DFT results

rhombohedral MoVTa₂C₄ (R3m) by DFT-PBEsol -> E_form -0.43 eV/atom
half-Heusler TiIrSb (F-43m), -1.2% uniaxial strain along [110] by DFT-r2SCAN -> average volume per atom 19.2 Å³/atom
Sr2ScAuO6 (Fm-3m), on the lattice of Ba2ScAuO6 by DFT-HSE06 -> calculated energy band gap 3.11 eV
PtN2O2 (R-3m), at 2 GPa by rev-vdW-DF2 -> average volume per atom 13.0 Å³/atom
2H-CuAlO2 (P63/mmc), -1.2% biaxial strain in the (11-20) plane by MACE-MPA-0+D3(BJ) (machine-learned potential) -> strain energy E_s 4.283 meV atom⁻¹, mean biaxial stress (tension positive) -5.820 GPa
trigonal Hf₄SSe₇ (P3m1) by HSE06+D3(BJ) -> calculated smallest direct gap 2.079 eV
orthorhombic Pd₂PtFe₃ (Cmmm) by DFT-HSE06 (remark: doubtful: it relaxed to a cell whose proportions differ from the given one's by over 8%) -> average volume per atom 14.4 Å³/atom
delta-SnAu, -2.4% biaxial strain in the (0001) plane by DFT-r2SCAN -> cell parameter a 4.254 Å, c-axis lattice parameter 5.700 Å, theoretical density 11.74 g/cm³, avg. NN distance r_NN 2.839 Å, d_min(Au–first shell) 2.839 Å, maximum distance from Au to its first-shell neighbors 2.850 Å; vs expt.: unstrained SnAu (NiAs type, P63/mmc): density 11.6 g/cm³; unstrained SnAu (δ, P63/mmc): a = 4.323, c = 5.517 Å
tetragonal KBrF (I4/mmm) by DFT-r2SCAN -> cell parameter a 3.842 Å, c-axis lattice parameter 19.37 Å, theoretical density 3.206 g/cm³, avg. NN distance r_NN 2.486 Å, average distance between K and its 5 nearest neighbours 2.704 Å
tetragonal TaHfLaO₆ (P4₂nm) by MACE-MPA-0+D3(BJ) (machine-learned potential) -> E_form -3.46 eV/atom
monoclinic CdZn₃Ir₂Sr₂ (Pm) by MACE-MPA-0 (machine-learned potential) -> bulk modulus K 53 GPa
rhombohedral AlGa₃Zn₂O₈ (R3̄m), -1.5% biaxial strain in the (0001) plane by DFT-r2SCAN -> strain energy E_s 6.126 meV atom⁻¹, mean biaxial stress (tension positive) -6.609 GPa